- triclinic Ba4Ge2Te5Se3 (P1): DFT-HSE06 calculated bandgap energy 1.45 eV
- monoclinic Gd2SCl4 (C2/c): DFT-r2SCAN (remark: the magnetic order is undecided) total magnetic moment per atom 0.00 μB per atom
- hexagonal Zr3Cu4Si2 (P-62m): DFT-r2SCAN ΔHf -0.56 eV atom⁻¹
- monoclinic InGa2Te3 (C2/m): r2SCAN+rVV10 average volume per atom 32.4 Å³/atom
- rhombohedral UNbC2 (R-3m): DFT-r2SCAN rigidity modulus 140 GPa, Young's modulus of elasticity 346 GPa
- orthorhombic Sc3Ga2Ge3 (010) surface (Cmcm): DFT-r2SCAN surface formation energy 1.01 J/m²
- Sc5Ni4Si6 (Immm), interstitial S: DFT-r2SCAN interstitial sulfur binding energy 0.22 eV, effective volume of one added sulfur atom 15.8 Å^3, change in the cell's net magnetic moment due to a single sulfur interstitial 0.00 μB
- triclinic In3Al8BiP12 (P1), carriers: holes: HSE06 with spin-orbit coupling where it matters, at 300 K m*_DOS,h (HSE06) 0.80 mₑ
- defect chalcopyrite ZnIn2Te4 (001) surface: the study of adsorption in HSE06+D4 (starting from r2SCAN+rVV10's structures) O adsorption energy (HSE06+D4) 1.86 eV, S adsorption energy (HSE06+D4) 0.52 eV, difference in adsorption energies ΔE_ads(O) − ΔE_ads(S) from D4-corrected HSE06 1.33 eV
- orthorhombic Rb2CuTaS4 (Fddd): DFT-r2SCAN static relative permittivity εr screening a point charge 6.8
- tetragonal Mg8IrPd40Sb7 (I4/mmm): DFT-r2SCAN rigidity modulus 44 GPa, Young's modulus of elasticity 119 GPa
- orthorhombic BaNd2S4 (Pnma): an optimally tuned hybrid (remark: 4f levels left out) calculated bandgap energy 3.14 eV
- hexagonal SrAl5 (P6/mmm): DFT-r2SCAN D_calc 2.99 g cm⁻³, E_hull (compound itself excluded from the hull) 63 meV/atom, cohesive energy (E_coh) 3.45 eV atom⁻¹, DOS at the Fermi level 0.40 per eV per atom
- orthorhombic SrPtIn4 (112) surface (Cmcm): RPBE Ead of N using RPBE 0.96 eV
- cubic Sc3MgCd4 (Im-3m): DFT-r2SCAN ΔHf -0.30 eV atom⁻¹
- Zr10Ga3Sb3 (P-62m): r2SCAN+rVV10 incompressibility 119 GPa